Computed values

1. ordered GaSe$_{0.25}$S$_{0.75}$ (P$\bar{3}$m1), P$\bar{3}$m1 atomic arrangement with 17% mixed pairs: PET-OMat-S+D3(BJ) (machine-learned potential) polycrystalline shear modulus in the Voigt-Reuss-Hill approximation 23.18 GPa, polycrystalline Young's modulus (Hill) 56.92 GPa, max. Γ phonon freq. (computed cell) 348.2 cm-1, energy per atom referenced to the P3m1 atomic arrangement 0.068 meV atom⁻¹
2. FeZnS$_{3}$O$_{8}$ (C2): r2SCAN total magnetic moment per atom 0.00 μB per atom